Simulation summary

Compound & System & Theory & Result \\
\hline
gaseous Ni(dmamp)2⁻ & doublet, anion of: bis(1-dimethylamino-2-methyl-2-propoxo)nickel & ωB97X-D3(BJ) & Hirshfeld charge on the Ni atom 0.02 e; Hirshfeld charge on each 1-dimethylamino-2-methyl-2-propoxo ligand -0.51 e; Hirshfeld spin population on the Ni atom 0.91; Hirshfeld spin population on each 1-dimethylamino-2-methyl-2-propoxo ligand 0.05 \\
gaseous NiFCl⁻ & doublet, anion of: chlorofluoronickel & ωB97X-D3(BJ) & Hirshfeld charge on the Ni atom -0.09 e; Hirshfeld charge on the F atom -0.45 e; Hirshfeld charge on the Cl atom -0.46 e; Hirshfeld spin population on the Ni atom 0.94; Hirshfeld spin population on the F atom 0.03; Hirshfeld spin population on the Cl atom 0.03 \\
gaseous Ni(PMe3)⁻ & doublet, in loosely held pieces, anion of: (trimethylphosphine)nickel & ωB97X-D3(BJ) & Hirshfeld charge on the Ni atom -0.81 e; Hirshfeld spin population on the Ni atom 1.01 \\
gaseous Ni(MeCp)(OH)⁻ & doublet, anion of: hydroxo(methylcyclopentadienyl)nickel & ωB97X-D3(BJ) & Hirshfeld charge on the Ni atom 0.04 e; Hirshfeld charge on the methylcyclopentadienyl ligand -0.61 e; Hirshfeld charge on the hydroxo ligand -0.42 e; Hirshfeld spin population on the Ni atom 0.91; Hirshfeld spin population on the methylcyclopentadienyl ligand 0.04; Hirshfeld spin population on the hydroxo ligand 0.05 \\
gaseous NiCp2 & name: bis(cyclopentadienyl)nickel & ωB97X-D3(BJ) & Hirshfeld charge on the Ni atom 0.23 e; Hirshfeld charge on each cyclopentadienyl ligand -0.11 e; Hirshfeld spin population on the Ni atom 1.34; Hirshfeld spin population on each cyclopentadienyl ligand 0.33 \\
gaseous Ni(CO)4⁺ & doublet, cation of: tetracarbonylnickel & ωB97X-D3(BJ) & Hirshfeld charge on the Ni atom 0.17 e; Hirshfeld charge on each carbonyl ligand 0.21 e; Hirshfeld spin population on the Ni atom 0.90; Hirshfeld spin population on each carbonyl ligand 0.03 \\
gaseous Ni(CO)2(OH2)⁺ & doublet, cation of: aquadicarbonylnickel & ωB97X-D3(BJ) & Hirshfeld charge on the Ni atom 0.28 e; least positive Hirshfeld charge on one carbonyl ligand 0.20 e; most positive Hirshfeld charge on one carbonyl ligand 0.21 e; Hirshfeld charge on the aqua ligand 0.31 e; Hirshfeld spin population on the Ni atom 0.92; lowest Hirshfeld spin population on one carbonyl ligand 0.02 \\
gaseous Ni(NH2) & name: amidonickel & ωB97X-D3(BJ) & Hirshfeld charge on the Ni atom 0.21 e; Hirshfeld charge on the amido ligand -0.21 e; Hirshfeld spin population on the Ni atom 0.87; Hirshfeld spin population on the amido ligand 0.13 \\
gaseous NiF2 & name: nickel difluoride & ωB97X-D3(BJ) & Hirshfeld charge on the Ni atom 0.57 e; Hirshfeld charge on each F atom -0.29 e; Hirshfeld spin population on the Ni atom 1.68; Hirshfeld spin population on each F atom 0.16 \\
gaseous Ni(CO)2(N2) & name: dicarbonyl(dinitrogen)nickel & ωB97X-D3(BJ) & Hirshfeld charge on the Ni atom -0.01 e; Hirshfeld charge on each carbonyl ligand -0.03 e; Hirshfeld charge on the dinitrogen ligand 0.07 e \\
gaseous Ni(CO)⁻ & doublet, anion of: carbonylnickel & ωB97X-D3(BJ) & Hirshfeld charge on the Ni atom -0.65 e; Hirshfeld charge on the carbonyl ligand -0.34 e; Hirshfeld spin population on the Ni atom 1.00; Hirshfeld spin population on the carbonyl ligand 0.00 \\
gaseous NiCl(OH)⁻ & doublet, anion of: chloro(hydroxo)nickel & ωB97X-D3(BJ) & Hirshfeld charge on the Ni atom -0.11 e; Hirshfeld charge on the Cl atom -0.47 e; Hirshfeld charge on the hydroxo ligand -0.41 e; Hirshfeld spin population on the Ni atom 0.93; Hirshfeld spin population on the Cl atom 0.03; Hirshfeld spin population on the hydroxo ligand 0.05 \\
gaseous Ni(C2H4)(CO)3⁺ & doublet, cation of: tricarbonyl(ethylene)nickel & ωB97X-D3(BJ) & Hirshfeld charge on the Ni atom 0.16 e; Hirshfeld charge on the ethylene ligand 0.24 e; least positive Hirshfeld charge on one carbonyl ligand 0.19 e; most positive Hirshfeld charge on one carbonyl ligand 0.21 e; Hirshfeld spin population on the Ni atom 0.96; Hirshfeld spin population on the ethylene ligand 0.00 \\
gaseous Ni(CO)3(PMe3) & name: tricarbonyl(trimethylphosphine)nickel & ωB97X-D3(BJ) & Hirshfeld charge on the Ni atom -0.13 e; Hirshfeld charge on each carbonyl ligand -0.04 e; Hirshfeld charge on the trimethylphosphine ligand 0.25 e \\
gaseous Ni(CO)2⁻ & doublet, anion of: dicarbonylnickel & ωB97X-D3(BJ) & Hirshfeld charge on the Ni atom -0.30 e; Hirshfeld charge on each carbonyl ligand -0.35 e; Hirshfeld spin population on the Ni atom 0.08; Hirshfeld spin population on each carbonyl ligand 0.46 \\
gaseous Ni(CO)2(OH2)⁻ & doublet, in loosely held pieces, anion of: aquadicarbonylnickel & ωB97X-D3(BJ) & Hirshfeld charge on the Ni atom -0.25 e; Hirshfeld spin population on the Ni atom 0.02 \\
gaseous Ni(EtCp)2 & name: bis(ethylcyclopentadienyl)nickel & ωB97X-D3(BJ) & Hirshfeld charge on the Ni atom 0.22 e; Hirshfeld charge on each ethylcyclopentadienyl ligand -0.11 e; Hirshfeld spin population on the Ni atom 1.33; Hirshfeld spin population on each ethylcyclopentadienyl ligand 0.34 \\
gaseous Ni(CO)2(OH2) & name: aquadicarbonylnickel & ωB97X-D3(BJ) & Hirshfeld charge on the Ni atom -0.04 e; Hirshfeld charge on each carbonyl ligand -0.09 e; Hirshfeld charge on the aqua ligand 0.22 e \\
gaseous NiH(dmap)⁺ & doublet, cation of: (1-dimethylamino-2-propoxo)hydridonickel & ωB97X-D3(BJ) & Hirshfeld charge on the Ni atom 0.47 e; Hirshfeld charge on the lone H on the central Ni -0.03 e; Hirshfeld charge on the 1-dimethylamino-2-propoxo ligand 0.56 e; Hirshfeld spin population on the Ni atom 0.69; Hirshfeld spin population on the lone H on the central Ni -0.03; Hirshfeld spin population on the 1-dimethylamino-2-propoxo ligand 0.34 \\